DFT results

With GGA-PBE, we obtain for a nanosheet of NbMoS4 (biaxial in-plane strain ε = -1%) an average nearest-neighbor distance of 2.425 Å, a thickness t measured between outermost atomic centres of 3.149 Å, a distance from niobium to the closest atom in its first coordination shell of 2.449 Å and a largest Nb–ligand distance in the first coordination shell of 2.469 Å.

With PBE+D3(BJ), we obtain for ordered W0.5Mo0.5Se2 [Pmmn, No. 59] (under biaxial strain of +1% in the (010) plane, other dimensions fixed) an average nearest-neighbor distance of 2.538 Å, a distance from molybdenum to the closest atom in its first coordination shell of 2.537 Å and a largest Mo–ligand distance in the first coordination shell of 2.541 Å.

With r²SCAN, we obtain for InGaSe3 [P63/mmc] (on the lattice of InGaS3) an average nearest-neighbor distance of 2.450 Å and a Se-site bond distance averaged over the first neighbor shell of 2.538 Å.

Calculations on PdAuSn8 [C222, No. 21] (strained +1.12% in shear between [001] and [100]) with GGA-PBE yield an average nearest-neighbor distance of 2.841 Å, a distance from gold to the closest atom in its first coordination shell of 2.902 Å and a largest Au–ligand distance in the first coordination shell of 2.939 Å.

With GGA-PBE, we obtain for NiPtAsI [P3m1, No. 156] (in the unit cell of PdPtAsI) an average nearest-neighbor distance of 2.586 Å and a ⟨dNN⟩ (Ni site, 7-fold coordination) of 2.652 Å.

With GGA-PBE, we obtain for ordered Mg0.5Zn0.5O [Cm, No. 8] (+2% strain along [100], no Poisson relaxation) an average nearest-neighbor distance of 2.003 Å, a distance from zinc to the closest atom in its first coordination shell of 2.004 Å and a largest Zn–ligand distance in the first coordination shell of 2.032 Å.

With PBE+D3(BJ), we obtain for W2Mo2SeTe7 [Pm, No. 6] (under biaxial strain of +2% in the (001) plane, other dimensions fixed) an average nearest-neighbor distance of 2.704 Å, a distance from tungsten to the closest atom in its first coordination shell of 2.529 Å and a largest W–ligand distance in the first coordination shell of 2.905 Å.

With r²SCAN, we obtain for PbSnSTe [Pmm2, No. 25] (under biaxial strain of +3% in the (001) plane, other dimensions fixed) an average nearest-neighbor distance of 2.978 Å, a distance from lead to the closest atom in its first coordination shell of 3.213 Å and a largest Pb–ligand distance in the first coordination shell of 3.238 Å.

With GGA-PBE, we obtain for Mg2Zn2SeTe3 [Pmm2, No. 25] (strained +5.4% in shear between [001] and [010]) an average nearest-neighbor distance of 2.624 Å, a distance from selenium to the closest atom in its first coordination shell of 2.575 Å and a largest Se–ligand distance in the first coordination shell of 2.614 Å.

Calculations on Sr2ZrSnO6 [P4/mmm, No. 123] (in the unit cell of Ba2ZrSnO6) with DFT-LDA yield an average nearest-neighbor distance of 2.228 Å and a ⟨dNN⟩ (Sr site, 12-fold coordination) of 2.920 Å.

With GGA-PBE, we obtain for Cu2CdGeO4 [P-3m1] (on the lattice of Cu2PbGeO4) an average nearest-neighbor distance of 1.942 Å and a ⟨dNN⟩ (Cd site, 6-fold coordination) of 2.346 Å.

Calculations on a sheet of Ni2PClBr2 (+3% uniaxial strain in its plane, at right angles to a shortest lattice vector, other dimensions held) with GGA-PBEsol yield an average nearest-neighbor distance of 2.314 Å, a thickness t measured between outermost atomic centres of 5.135 Å, a distance from bromine to the closest atom in its first coordination shell of 2.375 Å and a largest Br–ligand distance in the first coordination shell of 2.399 Å.

With GGA-PBEsol, we obtain for MgTe3 [P-421m, No. 113] (under biaxial strain of -3% in the (001) plane, other dimensions fixed) an average nearest-neighbor distance of 2.805 Å, a distance from magnesium to the closest atom in its first coordination shell of 2.786 Å and a largest Mg–ligand distance in the first coordination shell of 2.786 Å.

Calculations on PbSnNb2O6 [P4/mmm] (+2.4% biaxial strain in the (100) plane, other dimensions held) with GGA-PBEsol yield an average nearest-neighbor distance of 2.208 Å, a distance from tin to the closest atom in its first coordination shell of 2.880 Å and a largest Sn–ligand distance in the first coordination shell of 2.915 Å.

With GGA-PBEsol, we obtain for CaMgFeH6 [F-43m] (+1.5% biaxial strain in the (110) plane, other dimensions held) an average nearest-neighbor distance of 1.753 Å, a distance from calcium to the closest atom in its first coordination shell of 2.354 Å and a largest Ca–ligand distance in the first coordination shell of 2.388 Å.

With GGA-PBE, we obtain for a nanosheet of ordered GeSe1.5S0.5 (in the unit cell of Sn2Se3S) an average nearest-neighbor distance of 2.603 Å, a thickness t measured between outermost atomic centres of 2.926 Å and a ⟨dNN⟩ (Ge site, 6-fold coordination) of 2.623 Å.